Relaxed structures from a DFT study of atomic Cl adsorbed on Al/Rh-terminated RhAl(110) precovered with 7.9 P per nm²

They can include metastable forms and reference structures, such as a clean host or a free molecule. Learned potentials proposed many of the starting structures, and made any amorphous part.

A slab (Al32ClP8Rh32), relaxed in rev-vdW-DF2 with the first 32 atoms held:
73
Lattice="10.3569 0 0 -3.4523 9.7646 0 0 0 22.5" pbc="T T F"
Rh 0.863 1.221 6
Al 3.452 1.221 6
Rh 6.042 1.221 6
Al 8.631 1.221 6
Al 0 3.662 6
Rh 2.589 3.662 6
Al 5.178 3.662 6
Rh 7.768 3.662 6
Rh -0.863 6.103 6
Al 1.726 6.103 6
Rh 4.315 6.103 6
Al 6.905 6.103 6
Al -1.726 8.544 6
Rh 0.863 8.544 6
Al 3.452 8.544 6
Rh 6.042 8.544 6
Al 0 0 8.114
Rh 2.589 0 8.114
Al 5.178 0 8.114
Rh 7.768 0 8.114
Rh -0.863 2.441 8.114
Al 1.726 2.441 8.114
Rh 4.315 2.441 8.114
Al 6.905 2.441 8.114
Al -1.726 4.882 8.114
Rh 0.863 4.882 8.114
Al 3.452 4.882 8.114
Rh 6.042 4.882 8.114
Rh -2.589 7.324 8.114
Al 0 7.324 8.114
Rh 2.589 7.324 8.114
Al 5.179 7.324 8.114
Rh 0.867 1.22 10.177
Rh 6.039 1.218 10.223
Al 8.618 1.23 10.236
Rh 2.591 3.659 10.177
Al 5.193 3.658 10.235
Rh 7.768 3.665 10.223
Rh -0.866 6.102 10.223
Al 1.713 6.112 10.236
Rh 4.318 6.113 10.179
Al -1.717 8.532 10.235
Rh 0.864 8.547 10.222
Rh 6.033 8.539 10.179
Al 3.438 8.554 10.246
Al 3.459 1.216 10.258
Al -0.021 3.677 10.262
Al 6.931 6.084 10.253
Al 0.01 0.025 12.225
Al 3.432 4.865 12.225
Rh 7.77 0.054 12.342
Al 1.726 2.441 12.326
Rh 4.343 2.429 12.328
Rh 9.477 2.462 12.311
Rh 6.031 4.842 12.325
Rh 0.839 4.891 12.311
Rh -2.554 7.347 12.325
Rh 2.539 7.303 12.342
Al 5.172 7.328 12.267
Rh -0.843 9.743 12.328
Al 5.176 0.002 12.446
Al 6.92 2.459 12.425
Al -0.012 7.303 12.425
Al -1.71 4.871 13.011
P 7.358 8.461 14.35
P 8.967 0.046 14.36
P 4.833 4.89 14.35
P 2.946 6.178 14.361
P 1.8 0.487 14.532
P -0.102 1.896 14.536
P 3.594 3.024 14.532
P 1.632 4.347 14.536
Cl 8.478 4.993 15.189

A slab (Al32ClP8Rh32), relaxed in rev-vdW-DF2 with the first 32 atoms held:
73
Lattice="10.3569 0 0 -3.4523 9.7646 0 0 0 22.5" pbc="T T F"
Rh 0.863 1.221 6
Al 3.452 1.221 6
Rh 6.042 1.221 6
Al 8.631 1.221 6
Al 0 3.662 6
Rh 2.589 3.662 6
Al 5.178 3.662 6
Rh 7.768 3.662 6
Rh -0.863 6.103 6
Al 1.726 6.103 6
Rh 4.315 6.103 6
Al 6.905 6.103 6
Al -1.726 8.544 6
Rh 0.863 8.544 6
Al 3.452 8.544 6
Rh 6.042 8.544 6
Al 0 0 8.114
Rh 2.589 0 8.114
Al 5.178 0 8.114
Rh 7.768 0 8.114
Rh -0.863 2.441 8.114
Al 1.726 2.441 8.114
Rh 4.315 2.441 8.114
Al 6.905 2.441 8.114
Al -1.726 4.882 8.114
Rh 0.863 4.882 8.114
Al 3.452 4.882 8.114
Rh 6.042 4.882 8.114
Rh -2.589 7.324 8.114
Al 0 7.324 8.114
Rh 2.589 7.324 8.114
Al 5.179 7.324 8.114
Rh 0.864 1.222 10.18
Rh 6.042 1.223 10.221
Al 8.622 1.225 10.238
Rh 2.588 3.66 10.18
Al 5.187 3.657 10.238
Rh 7.768 3.66 10.222
Rh -0.864 6.102 10.218
Al 1.701 6.122 10.249
Rh 4.321 6.108 10.179
Al 6.923 6.094 10.242
Al -1.701 8.525 10.249
Rh 0.864 8.545 10.218
Rh 6.036 8.539 10.179
Al 3.433 8.553 10.243
Al 3.46 1.21 10.255
Al -0.008 3.673 10.255
Al 0.015 0.015 12.236
Al 3.437 4.867 12.236
Rh 7.768 0.052 12.337
Al 1.726 2.441 12.328
Rh 4.339 2.427 12.325
Rh 9.47 2.455 12.325
Rh 6.041 4.83 12.337
Rh 0.846 4.91 12.32
Rh -2.539 7.347 12.328
Rh 2.539 7.3 12.328
Al 5.179 7.324 12.259
Rh -0.846 9.737 12.32
Al 6.905 2.441 12.436
Al -1.708 4.902 12.432
Al 1.708 9.745 12.432
Al 0 7.324 13.056
P 8.949 0.013 14.364
P 4.862 4.87 14.364
P 3.015 6.217 14.37
P 7.344 8.432 14.369
P 1.788 0.464 14.536
P -0.133 1.854 14.531
P 3.586 3.03 14.531
P 1.665 4.42 14.536
Cl 0.001 7.325 15.264

A slab (Al32ClP8Rh32), relaxed in rev-vdW-DF2 with the first 32 atoms held:
73
Lattice="10.3569 0 0 -3.4523 9.7646 0 0 0 22.5" pbc="T T F"
Rh 0.863 1.221 6
Al 3.452 1.221 6
Rh 6.042 1.221 6
Al 8.631 1.221 6
Al 0 3.662 6
Rh 2.589 3.662 6
Al 5.178 3.662 6
Rh 7.768 3.662 6
Rh -0.863 6.103 6
Al 1.726 6.103 6
Rh 4.315 6.103 6
Al 6.905 6.103 6
Al -1.726 8.544 6
Rh 0.863 8.544 6
Al 3.452 8.544 6
Rh 6.042 8.544 6
Al 0 0 8.114
Rh 2.589 0 8.114
Al 5.178 0 8.114
Rh 7.768 0 8.114
Rh -0.863 2.441 8.114
Al 1.726 2.441 8.114
Rh 4.315 2.441 8.114
Al 6.905 2.441 8.114
Al -1.726 4.882 8.114
Rh 0.863 4.882 8.114
Al 3.452 4.882 8.114
Rh 6.042 4.882 8.114
Rh -2.589 7.324 8.114
Al 0 7.324 8.114
Rh 2.589 7.324 8.114
Al 5.179 7.324 8.114
Rh 0.868 1.232 10.177
Rh 6.04 1.219 10.222
Al 8.616 1.23 10.236
Al 5.186 3.649 10.235
Al -0.014 3.672 10.246
Rh 2.583 3.659 10.18
Rh 7.768 3.665 10.223
Rh -0.866 6.101 10.223
Al 1.714 6.112 10.235
Rh 4.319 6.101 10.18
Al -1.71 8.54 10.235
Rh 0.864 8.547 10.223
Rh 6.042 8.54 10.175
Al 3.48 1.202 10.253
Al 6.912 6.098 10.257
Al 3.431 8.559 10.262
Al 3.462 4.905 12.246
Al 6.886 9.746 12.206
Rh 7.74 0.003 12.315
Al 1.722 2.446 12.265
Rh 9.443 2.417 12.343
Rh 4.351 2.46 12.323
Rh 0.865 4.933 12.341
Rh 6.061 4.856 12.325
Rh -2.563 7.307 12.331
Rh 2.568 7.339 12.309
Al 5.179 7.325 12.328
Rh -0.873 9.723 12.329
Al 6.892 2.417 12.425
Al 8.629 4.88 12.444
Al 0.013 7.34 12.425
Al 1.742 9.752 13.019
P 9.821 1.246 14.342
P -2.104 9.729 14.334
P 3.882 3.535 14.368
P 2.03 4.886 14.378
P 5.224 5.332 14.521
P 3.318 6.737 14.525
P 7.022 7.859 14.542
P 5.057 9.179 14.543
Cl 5.017 0.074 15.197

A slab (Al32ClP8Rh32), relaxed in rev-vdW-DF2 with the first 32 atoms held:
73
Lattice="10.3569 0 0 -3.4523 9.7646 0 0 0 22.5" pbc="T T F"
Rh 0.863 1.221 6
Al 3.452 1.221 6
Rh 6.042 1.221 6
Al 8.631 1.221 6
Al 0 3.662 6
Rh 2.589 3.662 6
Al 5.178 3.662 6
Rh 7.768 3.662 6
Rh -0.863 6.103 6
Al 1.726 6.103 6
Rh 4.315 6.103 6
Al 6.905 6.103 6
Al -1.726 8.544 6
Rh 0.863 8.544 6
Al 3.452 8.544 6
Rh 6.042 8.544 6
Al 0 0 8.114
Rh 2.589 0 8.114
Al 5.178 0 8.114
Rh 7.768 0 8.114
Rh -0.863 2.441 8.114
Al 1.726 2.441 8.114
Rh 4.315 2.441 8.114
Al 6.905 2.441 8.114
Al -1.726 4.882 8.114
Rh 0.863 4.882 8.114
Al 3.452 4.882 8.114
Rh 6.042 4.882 8.114
Rh -2.589 7.324 8.114
Al 0 7.324 8.114
Rh 2.589 7.324 8.114
Al 5.179 7.324 8.114
Rh 0.865 1.227 10.181
Al 3.45 1.2 10.247
Rh 6.025 1.231 10.226
Al 8.615 1.232 10.238
Rh 2.596 3.658 10.182
Al 5.183 3.66 10.241
Rh 7.767 3.667 10.226
Rh -0.857 6.099 10.232
Al 1.717 6.107 10.24
Rh 4.321 6.115 10.174
Al -1.715 8.535 10.244
Rh 0.865 8.546 10.233
Rh 6.044 8.546 10.176
Al -0.015 3.663 10.255
Al 6.91 6.092 10.257
Al 3.44 8.554 10.251
Al 3.451 4.941 12.234
Al 6.883 9.753 12.217
Rh 7.724 0.015 12.32
Al 1.706 2.437 12.268
Rh 6.028 4.828 12.35
Rh 2.56 7.316 12.326
Al 5.182 7.343 12.304
Rh 7.771 7.289 12.33
Rh 4.299 2.44 12.358
Al 6.882 2.434 12.446
Rh 9.434 2.403 12.355
Rh 0.867 4.898 12.35
Al -0.005 7.307 12.444
Rh -0.886 9.7 12.361
Al 5.166 0.001 12.465
Al 8.621 4.867 12.456
P 9.833 1.233 14.378
P 3.755 3.322 14.403
P -2.135 9.626 14.373
P 1.877 4.672 14.483
P 3.248 6.455 14.481
P 6.924 7.792 14.537
P 5.021 9.205 14.531
P 5.153 5.077 14.56
Cl 3.745 2.172 16.154
